Calculated properties

PBEsol gives YRh2Ge2 in I4/mmm, tetragonal an intrinsic (phonon-limited) resistivity along the easy transport direction at room temperature of 16.23 μΩ cm, an electrical resistivity anisotropy ratio (max/min) of 2.42 and a line resistivity at 8 nm linewidth and 300 K (square cross-section) of 25.9 μΩ cm.

r²SCAN gives LaNi4Ga in P-6m2, hexagonal an intrinsic (phonon-limited) resistivity along the easy transport direction at room temperature of 15.71 μΩ cm.

PBEsol predicts that YPd2Si2 in I4/mmm, tetragonal has an intrinsic (phonon-limited) resistivity along the easy transport direction at room temperature of 9.13 μΩ cm, an electrical resistivity anisotropy ratio (max/min) of 2.40, a phonon-limited electrical resistivity at 77 K from the Ziman formula of 2.44 μΩ cm, a phonon-limited TCR at room temperature of 0.368 % per K, a Drude scattering time τ at room temperature of 11.0 fs and a Drude plasma frequency ωp from PBEsol of 5.44 eV.

PBEsol predicts that ThTe (thorium monotelluride) in Pm-3m, cubic has an intrinsic (phonon-limited) resistivity along the easy transport direction at room temperature of 6.70 μΩ cm, an electrical resistivity anisotropy ratio (max/min) of 1.00, a phonon-limited electrical resistivity at 77 K from the Ziman formula of 1.28 μΩ cm, a phonon-limited TCR at room temperature of 0.348 % per K, a Drude scattering time τ at room temperature of 39.0 fs and a Drude plasma frequency ωp from PBEsol of 4.32 eV.

PBEsol predicts that Mg3N in P63/mmc, hexagonal has an intrinsic (phonon-limited) resistivity along the easy transport direction at room temperature of 11.65 μΩ cm, an electrical resistivity anisotropy ratio (max/min) of 2.77, a line resistivity at 8 nm linewidth and 300 K (square cross-section) of 26.4 μΩ cm and a ρph(300 K) × density of 31.5 μΩ cm g/cm³.

PBEsol predicts that Ti5N4S in R-3m, rhombohedral has an intrinsic (phonon-limited) resistivity along the easy transport direction at room temperature of 48.80 μΩ cm, an electrical resistivity anisotropy ratio (max/min) of 2.40, a phonon-limited electrical resistivity at 77 K from the Ziman formula of 4.78 μΩ cm, a phonon-limited TCR at room temperature of 0.427 % per K, a Drude scattering time τ at room temperature of 5.2 fs and a Drude plasma frequency ωp from PBEsol of 3.93 eV.

PBEsol predicts that TiSiS in P4/nmm has an intrinsic (phonon-limited) resistivity along the easy transport direction at room temperature of 19.02 μΩ cm, an electrical resistivity anisotropy ratio (max/min) of 5.43, a phonon-limited electrical resistivity at 77 K from the Ziman formula of 1.60 μΩ cm, a phonon-limited TCR at room temperature of 0.43 % per K, a Drude scattering time τ at room temperature of 29.7 fs and a Drude plasma frequency ωp from PBEsol of 2.51 eV.

PBEsol predicts that CaPd2Zn3 in P6/mmm has an intrinsic (phonon-limited) resistivity along the easy transport direction at room temperature of 6.20 μΩ cm, an electrical resistivity anisotropy ratio (max/min) of 2.24, a phonon-limited electrical resistivity at 77 K from the Ziman formula of 1.79 μΩ cm, a phonon-limited TCR at room temperature of 0.35 % per K, a Drude scattering time τ at room temperature of 13.5 fs and a Drude plasma frequency ωp from PBEsol of 6.07 eV.

r²SCAN predicts that L10 PdZn has an intrinsic (phonon-limited) resistivity along the easy transport direction at room temperature of 2.70 μΩ cm, an electrical resistivity anisotropy ratio (max/min) of 1.85, an electrical resistivity due to phonon scattering at 77 K, calculated with Ziman's formula and the r2SCAN functional of 0.71 μΩ cm, a phonon-limited temperature coefficient of resistivity α (r2SCAN, 300 K) of 0.352 % per K, a Drude mean free time of electrons at room temperature from the r2SCAN functional of 22.8 fs and an unscreened plasma frequency ωp from the r²SCAN functional of 7.43 eV.

PBEsol predicts that NaAu2 in Fd-3m has an intrinsic (phonon-limited) resistivity along the easy transport direction at room temperature of 8.63 μΩ cm, an electrical resistivity anisotropy ratio (max/min) of 1.00, a phonon-limited electrical resistivity at 77 K from the Ziman formula of 1.89 μΩ cm, a phonon-limited TCR at room temperature of 0.342 % per K, a Drude scattering time τ at room temperature of 17.7 fs and a Drude plasma frequency ωp from PBEsol of 5.66 eV.

r²SCAN gives Mg2Ti4C3O3 in P-3m1, trigonal an intrinsic (phonon-limited) resistivity along the easy transport direction at room temperature of 19.99 μΩ cm, an electrical resistivity anisotropy ratio (max/min) of 923.76, an electrical resistivity due to phonon scattering at 77 K, calculated with Ziman's formula and the r2SCAN functional of 1.52 μΩ cm, a phonon-limited temperature coefficient of resistivity α (r2SCAN, 300 K) of 0.49 % per K, a Drude mean free time of electrons at room temperature from the r2SCAN functional of 17.9 fs and an unscreened plasma frequency ωp from the r²SCAN functional of 3.02 eV.

PBEsol gives ScNi2Al5 in I4/mmm, tetragonal an intrinsic (phonon-limited) resistivity along the easy transport direction at room temperature of 8.75 μΩ cm, an electrical resistivity anisotropy ratio (max/min) of 1.86 and a line resistivity at 8 nm linewidth and 300 K (square cross-section) of 19.7 μΩ cm.

PBEsol predicts that NbW in Imma has an intrinsic (phonon-limited) resistivity along the easy transport direction at room temperature of 4.46 μΩ cm, an electrical resistivity anisotropy ratio (max/min) of 1.33, a phonon-limited electrical resistivity at 77 K from the Ziman formula of 0.64 μΩ cm, a phonon-limited TCR at room temperature of 0.373 % per K, a Drude scattering time τ at room temperature of 17.4 fs and a Drude plasma frequency ωp from PBEsol of 7.49 eV.

r²SCAN predicts that Li2Pt3 in R-3m, rhombohedral has an intrinsic (phonon-limited) resistivity along the easy transport direction at room temperature of 3.49 μΩ cm, an electrical resistivity anisotropy ratio (max/min) of 66.72, an electrical resistivity due to phonon scattering at 77 K, calculated with Ziman's formula and the r2SCAN functional of 0.93 μΩ cm, a phonon-limited temperature coefficient of resistivity α (r2SCAN, 300 K) of 0.355 % per K, a Drude mean free time of electrons at room temperature from the r2SCAN functional of 17.1 fs and an unscreened plasma frequency ωp from the r²SCAN functional of 7.42 eV.

PBEsol predicts that LaRhIn5 in P4/mmm, tetragonal has an intrinsic (phonon-limited) resistivity along the easy transport direction at room temperature of 11.39 μΩ cm, an electrical resistivity anisotropy ratio (max/min) of 1.45, a phonon-limited electrical resistivity at 77 K from the Ziman formula of 2.48 μΩ cm, a phonon-limited TCR at room temperature of 0.35 % per K, a Drude scattering time τ at room temperature of 17.2 fs and a Drude plasma frequency ωp from PBEsol of 4.74 eV.

PBEsol predicts that B2 PdBe in Pm-3m, cubic has an intrinsic (phonon-limited) resistivity along the easy transport direction at room temperature of 9.57 μΩ cm, an electrical resistivity anisotropy ratio (max/min) of 1.00, a phonon-limited electrical resistivity at 77 K from the Ziman formula of 1.18 μΩ cm, a phonon-limited TCR at room temperature of 0.41 % per K, a Drude scattering time τ at room temperature of 10.1 fs and a Drude plasma frequency ωp from PBEsol of 7.11 eV.

r²SCAN gives Ba2Bi in I4/mmm, tetragonal an intrinsic (phonon-limited) resistivity along the easy transport direction at room temperature of 80.90 μΩ cm.

PBEsol predicts that AcSnGe in Cmcm has an intrinsic (phonon-limited) resistivity along the easy transport direction at room temperature of 29.61 μΩ cm, an electrical resistivity anisotropy ratio (max/min) of 9.83, a phonon-limited electrical resistivity at 77 K from the Ziman formula of 10.91 μΩ cm, a phonon-limited TCR at room temperature of 0.34 % per K, a Drude scattering time τ at room temperature of 6.1 fs and a Drude plasma frequency ωp from PBEsol of 3.94 eV.

PBEsol gives TiGe2 (titanium digermanide) in Cmcm, orthorhombic an intrinsic (phonon-limited) resistivity along the easy transport direction at room temperature of 19.00 μΩ cm, an electrical resistivity anisotropy ratio (max/min) of 2.83, a phonon-limited electrical resistivity at 77 K from the Ziman formula of 2.67 μΩ cm, a phonon-limited TCR at room temperature of 0.39 % per K, a Drude scattering time τ at room temperature of 21.6 fs and a Drude plasma frequency ωp from PBEsol of 3.05 eV.

PBEsol predicts that CaNiSi3 in I4mm, tetragonal has an intrinsic (phonon-limited) resistivity along the easy transport direction at room temperature of 14.65 μΩ cm, an electrical resistivity anisotropy ratio (max/min) of 1.71, a phonon-limited electrical resistivity at 77 K from the Ziman formula of 1.80 μΩ cm, a phonon-limited TCR at room temperature of 0.396 % per K, a Drude scattering time τ at room temperature of 12.1 fs and a Drude plasma frequency ωp from PBEsol of 4.88 eV.

PBEsol gives NaPd2 in Fd-3m, cubic an intrinsic (phonon-limited) resistivity along the easy transport direction at room temperature of 9.73 μΩ cm, an electrical resistivity anisotropy ratio (max/min) of 1.00, a phonon-limited electrical resistivity at 77 K from the Ziman formula of 1.76 μΩ cm, a phonon-limited TCR at room temperature of 0.35 % per K, a Drude scattering time τ at room temperature of 20.1 fs and a Drude plasma frequency ωp from PBEsol of 5.00 eV.

PBEsol predicts that NaGa2Al2 in I4/mmm, tetragonal has an intrinsic (phonon-limited) resistivity along the easy transport direction at room temperature of 7.44 μΩ cm, an electrical resistivity anisotropy ratio (max/min) of 3.85, a phonon-limited electrical resistivity at 77 K from the Ziman formula of 1.42 μΩ cm, a phonon-limited TCR at room temperature of 0.37 % per K, a Drude scattering time τ at room temperature of 17.8 fs and a Drude plasma frequency ωp from PBEsol of 5.27 eV.

PBEsol predicts that ScNbOs2 in Fm-3m, cubic has an intrinsic (phonon-limited) resistivity along the easy transport direction at room temperature of 5.41 μΩ cm, an electrical resistivity anisotropy ratio (max/min) of 1.00, a phonon-limited electrical resistivity at 77 K from the Ziman formula of 0.69 μΩ cm, a phonon-limited TCR at room temperature of 0.38 % per K, a Drude scattering time τ at room temperature of 76.2 fs and a Drude plasma frequency ωp from PBEsol of 3.44 eV.

PBEsol predicts that Sc3InO in Pm-3m, cubic has an intrinsic (phonon-limited) resistivity along the easy transport direction at room temperature of 26.28 μΩ cm, an electrical resistivity anisotropy ratio (max/min) of 1.00, a phonon-limited electrical resistivity at 77 K from the Ziman formula of 2.44 μΩ cm, a phonon-limited TCR at room temperature of 0.402 % per K, a Drude scattering time τ at room temperature of 15.3 fs and a Drude plasma frequency ωp from PBEsol of 3.49 eV.